First-principles data

compound, symmetry, case, method, E_f [eV]
SnNiTi10Sb4, C2, "neutral titanium-on-antimony antisite (Ti_{Sb}), relative to the pure elements, supercell of 32 atoms", DFT-r2SCAN, 2.24